{"compound": "cubic VPtAl", "space_group": "F4̄3m", "method": "PBEsol", "volumetric mass density [g/cm³]": 9.15, "DOS at E_F [per eV per atom]": 0.03}